First-principles data

We ran LDA on a (100)-oriented surface of Sc4AsTe3 (space group I4/mmm) (film thickness 5.7 Å) and found that its DOS within ~0.2 eV of EF is 0.746 states/eV per atom.
When a (010)-oriented surface of Ti4W (space group P21/m) (film thickness 9.1 Å) is calculated with optPBE-vdW, the DOS within ~0.2 eV of EF is 1.627 states/eV per atom.
We ran r²SCAN on the (110) surface of TiV2Mo (space group F-43m) (6.5 Å film) and found that its DOS within ~0.2 eV of EF is 1.406 states/eV per atom.
When a (110)-oriented surface of TiPdZn2 (space group F-43m) (film thickness 10.8 Å) is calculated with PBEsol, the DOS within ~0.2 eV of EF is 0.627 states/eV per atom.
We ran HSE06 on the (001) surface of Mg5YAg6 (space group P2/m) (14.2 Å film) and found that its DOS within ~0.2 eV of EF is 0.354 states/eV per atom.
We ran SOGGA on a (100)-oriented surface of LaRh2Si2N (space group I4/mmm) (film thickness 4.0 Å) and found that its DOS within ~0.2 eV of EF is 0.554 states/eV per atom.
We ran LDA on a (110)-oriented surface of BaYIn2 (space group P4/mmm) (film thickness 5.5 Å) and found that its DOS within ~0.2 eV of EF is 0.970 states/eV per atom.
We ran PBEsol on a (010)-oriented surface of Fe3CoNi6 (space group P21/m) (film thickness 8.0 Å) and found that its DOS within ~0.2 eV of EF is 0.946 states/eV per atom, its spin polarization near the Fermi level is -65.68 % and its highest spin moment of any atom is 2.881 Bohr magnetons.
When MgY3Ir3Zn2 (space group Amm2) is calculated with r²SCAN, the DOS within ~0.2 eV of EF is 0.474 states/eV per atom.
We ran r²SCAN on Ti2Ta2Ru3Cu (space group R3m) and found that its DOS within ~0.2 eV of EF is 0.541 states/eV per atom.
When a (001)-oriented surface of SrNi2Ga2 (space group Fddd) (film thickness 9.4 Å) is calculated with HSE06, the DOS within ~0.2 eV of EF is 0.416 states/eV per atom.
We ran r²SCAN on a (10-11)-oriented surface of La4ZnAl2 (space group R-3m) (film thickness 8.9 Å) and found that its DOS within ~0.2 eV of EF is 0.838 states/eV per atom.
We ran TASK on WMoGe2 (space group P-6m2) and found that its DOS within ~0.2 eV of EF is 0.294 states/eV per atom and its Fermi velocity averaged over the Fermi surface is 4.663 10⁵ m/s.
We ran PBEsol on a (010)-oriented surface of Zr2TiN (space group Immm) (film thickness 8.1 Å) and found that its DOS within ~0.2 eV of EF is 0.891 states/eV per atom.
We ran HSEsol+SOC on a (11-20)-oriented surface of TiVMo2N4 (space group P3m1) (film thickness 7.0 Å) and found that its DOS within ~0.2 eV of EF is 0.259 states/eV per atom.
When WMo2Ru3 (space group P-6m2) is calculated with r²SCAN+SOC, the DOS within ~0.2 eV of EF is 0.809 states/eV per atom.